single Ni-for-Ti substitution 1.0 Å deep in the Si-terminated C49-TiSi<sub>2</sub>(021) slab, axis setting a < c < b by RPBE on rescaled rev-vdW-DF2 geometries (remark: the same calculation in rev-vdW-DF2 missed its lab check on pure metals; the real surface would probably be partly covered by its own adatoms) -> substitution energy (Ni taken from ferromagnetic solid Ni, Ti returned to solid Ti) 1.16 eV, segregation energy (from the like site 4.5 Å deep, negative if this site is favored) -1.19 eV
α-quartz GeO2 (space group P3121), Fe migration by the interstitial mechanism, path: the lowest for long-range travel along one line, charge +2 by r2SCAN (remark: a rival form or path lies close; the supercell may bias an open shell's anisotropy; not checked against measurements) -> lowest principal value of the saddle's elastic dipole less the ground state's orientation average (positive if it expands the crystal) -1.2 eV, middle principal value of the saddle's elastic dipole less the ground state's orientation average (positive if it expands the crystal) -0.7 eV, highest principal value of the saddle's elastic dipole less the ground state's orientation average (positive if it expands the crystal) 5.2 eV
dissociation of Ta(CH<sub>3</sub>O)(NH<sub>2</sub>)* into Ta(CH<sub>3</sub>O)(NH)* and H* on N-terminated ε-TaN(10-11) by optB88-vdW//rev-vdW-DF2 (remark: the same calculation in rev-vdW-DF2 missed its lab check; the barrier may be too low, as DFT didn't follow the whole path) -> activation barrier from the adsorbed reactant 0.89 eV
amorphous indium gallium zinc oxide with an atomic ratio of In:Ga:Zn = 1:2:1, O atom (neighbours Ga at 1.83 Å (which has 3 O), Ga at 1.85 Å (5 O), Ga at 1.89 Å (5 O); 2.56 Å from the defect) at an O vacancy holding two H (charge 0; as two H on metals; the missing O was bonded to 2 Ga and 1 Zn; nearest metals Zn at 1.7 Å, Ga at 1.9 Å, Ga at 2.1 Å, Ga at 3.1 Å and Zn at 3.3 Å) by r2SCAN ΔSCF (remark: not checked against measurements; a learned potential made the glass) -> core-level O 1s binding-energy shift (relative to its element's mean in the defect-free film) 0.27 eV
amorphous Ga-Zn-O with Ga:Zn = 1:2, O atom (bonded to 1 Ga and 2 Zn; to 1 Ga and 3 Zn without the defect; 3.60 Å from the defect) at interstitial H (charge -1; as a hydroxyl; nearest metals Zn at 2.2 Å, Zn at 2.4 Å, Zn at 2.5 Å, Zn at 2.6 Å and Zn at 2.7 Å) by LAK on r2SCAN geometries (remark: such values missed their lab check; a learned potential made the glass; metals trap two of the electrons, and in HSE06 such forms are almost never as stable as charge +1; includes a lasting rearrangement of the glass) -> quadrupole coupling C_Q of ¹⁷O 4.21 MHz
4H-SiC, substitutional Ca impurity at the C site (Ca<sub>C</sub>), 4H structure, Ca displaced from the hexagonal carbon site on relaxation, defect charge +2, 1×10²⁰ defects per cm³, excluding scattering by free carriers by HSE06 (partly with r2SCAN force constants) + T-matrix and Boltzmann transport (remark: the same calculation in r2SCAN missed its lab check on dopants that give free carriers; the defect's scattering is probably a little low; may not be converged in the phonon mesh; rough, as its electronic state depends on the k-points) -> lattice thermal conductivity at 300 K (perpendicular to c) 153 W/(m K), lattice thermal conductivity at 300 K (along c) 138 W/(m K)
β-Si<sub>3</sub>N<sub>4</sub>(0001) with respective NH<sub>2</sub> and NH surface densities of 6.0 and 6.0 nm⁻², reaction N-H* + Al(NMe2)3 → N-Al(NMe2)2* + HNMe2 (first ligand exchange), slab area 1.50 nm² per cell by r2SCAN+rVV10 -> highest occupied level of the slab (before the step, relative to vacuum) -4.24 eV, lowest unoccupied level of the slab (before the step, relative to vacuum) -0.54 eV, change in the cell's outward dipole (at the transition state, from the surface before the step) -0.31 e Å
reaction Si2Cl6* → SiCl2SiCl3* + Cl* on Si-terminated PtSi(011) (axes b < a < c) precovered with 5.7 Cl per nm², cell cross-section 1.58 nm^2 by RPBE//rev-vdW-DF2 (remark: the surface itself rearranges; DFT didn't follow the whole path; the reactant is unbound in this method, so this means little) -> activation barrier from the adsorbed reactant 3.48 eV
hydroxylated alpha-phase Al<sub>2</sub>O<sub>3</sub>(0001) carrying 5.1 on-top OH and 5.1 bridging OH per nm², etch step *Al + *OH + HCl(g) → *Al-Cl + H2O(g) (HCl turning OH into H2O), supercell cross-section 1.37 nm² by r2SCAN+rVV10 (remark: the saddle covers only a later part of the step) -> change in the cell's outward dipole (at the transition state, from the surface before the step) -0.02 e Å
Ru(0001)-(2×2)-O (hcp hollow, 1/4 ML), band of the antisymmetric Ru-C stretch of CH bonded to two C and Ru (the lower in wavenumber of 2 such; 3 modes per cell) at the reacting site after the step RuCp2 → C10H9Ru* + H* (RuCp2 dissociates at a C-H bond of a ring), supercell cross-section 1.0 nm² by PBEsol (remark: not checked against measurements; the product may have lower forms) -> infrared intensity (per cell, field normal to the surface) 2.6 km/mol
isolated neutral Si–Ti atom pair, lowest-energy electronic solution found, head-on encounter, energy as E<sub>CM</sub> by scalar-relativistic CCSD(T) (remark: not checked against measurements) -> distance of closest approach (at 10 eV) 1.424 Å, distance of closest approach (at 30 eV) 1.185 Å, distance of closest approach (at 300 eV) 0.672 Å, distance of closest approach (at 1000 eV) 0.4373 Å, distance of closest approach (at 3000 eV) 0.2839 Å
V segregant at the N-terminated Cu(111)/TiN(111) coincidence interface, area per solute 0.66 nm², supercell with 4:3 surface cells, rotation angle 30°, in-plane strains in TiN of -2.4% and -2.4% by r2SCAN (remark: this method missed its lab check; an idealized interface, with no sites tried inside the TiN; the two sides sheared, so it depends on the coverage) -> Rice-Wang change in the work of separation per solute atom (negative if embrittling) (solute on the Cu fracture surface) 2.06 eV, change in the work of separation per area (solute on the Cu fracture surface) 0.50 J/m²
cubic BN, missing B atom next to a substitutional O impurity at the N site (v<sub>B</sub>–O<sub>N</sub>), charge 0, spin 1, about C3v symmetry, nucleus: N with 3 B at 1.51 to 1.52 Å, with the most spin, mean of 3 alike by HSE06 -> net p spin on the atom (in its PAW sphere) 0.388 electrons
gaseous Cu(thd)2⁻, anion of: bis(2,2,6,6-tetramethyl-3,5-heptanedionato)copper by ωB97M-V//ωB97X-D3(BJ) -> ground-state spin multiplicity 1
amorphous HfO2 with 6.7 F per nm², surface F atom (bonded to Hf, and to Zr of the adsorbate; 0.8 Å below the adsorbate-free surface's top heavy atom; one of 2 alike) beside intact adsorbed ZrCl4, coverage 0.84 per nm² by r2SCAN+rVV10 (remark: one small patch, and a learned potential made the glass; the surface is metastable, as it has a lower form; a bond of the surface opens) -> bond length F-Hf 2.12 Å, bond length F-Zr (to the adsorbate) 2.07 Å
MgZnO<sub>2</sub> (Pmc21) with Ge replacing 12.5% of the Zn atoms, i.e. 2.6×10²¹ Ge atoms per cm³, long-range-ordered alloy, q = 0 dopant with periodic images, r2SCAN lattice of the undoped host, site point group m, no SOC by TASK on r2SCAN geometries (remark: not checked against measurements; the host is distorted throughout the cell; another form is close in energy, and other methods may prefer it) -> mean energy of the Ge p level in the conduction band (above the valence band edge) 6.42 eV, bottom of the Ge p level in the conduction band (above the valence band edge) 6.05 eV, top of the Ge p level in the conduction band (above the valence band edge) 7.36 eV, filling of the Ge p level in the conduction band 0.0 %, share on Ge of the Ge p level in the conduction band 31 %